[DFT-LDA] GeS (#160) (remark: without LO-TO splitting): top optical phonon = 187 cm-1
[vdW-DF-C09] NiCdO4 (#38), at 15 GPa: density of states within about 0.2 eV of the Fermi level = 0.486 states/eV per atom, largest spin moment on one atom = 0.003 μB
[DFT-LDA] Be3MgO4 (Pm): mean electron mass = 0.52 m_e
[DFT (PBE)] Ni8Pb2Sb (#123): net moment = 0.0 μB/atom
[PET-OMAD-S (machine-learned potential)] Ba3Al2Si2 (#71), +1% biaxial strain in the (010) plane: energy relative to the unstrained cell = 1.341 meV/atom, mean in-plane stress, positive in tension = 0.722 GPa
[SevenNet-l3i5 (machine-learned potential)] Zr3SnO8 (#221): volume = 11 Å³/atom
[r2SCAN meta-GGA] Li2PbSn (#123) (remark: doubtful: it includes the strain energy of another functional's geometry): energy of formation = -0.3 eV/atom
[PET-OMat-S (machine-learned potential)] Mg2Cd3S4Te (#119): volume = 27 Å³/atom
[DFT (PBE)] In3PAs2 (#156), +3% biaxial strain in the (0001) plane: strain normal to the (0001) plane = -1.670 %
[DFT (PBEsol)] LuAgOSe (#109): volume = 18 Å³/atom
[DFT (PBE)] Si4GeSn3 (#3), +1.5% shear strain between [001] and [010]: density of states within about 0.2 eV of the Fermi level = 0.032 states/eV per atom
[DFT (PBE)] HfZrSiGeTe8, two-dimensional crystal, +2% uniaxial strain along a shortest lattice vector: lattice constant a = 4.086 Å, lattice constant b = 11.01 Å, mean distance to the nearest neighbour = 2.732 Å, height between the outermost atoms = 7.366 Å, shortest distance from Te to its first shell of neighbours = 2.639 Å, longest distance from Te to its first shell of neighbours = 3.019 Å
[DFT (PBEsol)] Cd2Zn2Se2TeS (P31m): theoretical band gap = 0.8 eV
[DFT (PBEsol)] MnVAs2Br2 (#6) (remark: doubtful): density of states within about 0.2 eV of the Fermi level = 0.425 states/eV per atom, spin polarisation near the Fermi level = 6.89 %
[GW (G₀W₀@PBE)] argutite (GeO2), at 9 GPa: theoretical band gap = 4.2 eV; vs experiment: GeO2 (rutile, P42/mnm) at ambient pressure: optical gap 5.35 eV (direct-allowed transition)
[DFT (PBEsol)] zinc-blende ZnS (#216), -1% biaxial strain in the (001) plane: energy relative to the unstrained cell = 1.342 meV/atom, mean in-plane stress, positive in tension = -0.964 GPa
[r2SCAN meta-GGA] BaPbHf2O6 (#107): energy of formation = -3.2 eV/atom
[r2SCAN meta-GGA] NaTl-type LiCd (#227): density of states within about 0.2 eV of the Fermi level = 0.322 states/eV per atom, mean Fermi velocity = 10.72 10⁵ m/s
[PET-OMAD-S (machine-learned potential)] ScAl2Sb3 (P-6m2): lowest optical phonon at the zone centre (negative if imaginary) = 70.98 cm⁻¹
[CHGNet 0.3.0 (machine-learned potential)] GeSi5C6 (#156), -3% uniaxial strain along [11-20]: energy relative to the unstrained cell = 5.202 meV/atom, uniaxial stress, positive in tension = -5.429 GPa
[HSE06 hybrid DFT] LuYO3 (#156): theoretical smallest direct gap = 5.790 eV
[DFT (PBEsol)] m-ZrO2, -3% biaxial strain in the (001) plane: energy relative to the unstrained cell = 26.56 meV/atom, mean in-plane stress, positive in tension = -11.97 GPa
[PBE0] KCr3O8 (#12), spins ferromagnetic: net moment = 0.2 μB/atom
[r2SCAN meta-GGA] SiMoN2 (#123): bulk modulus = 252 GPa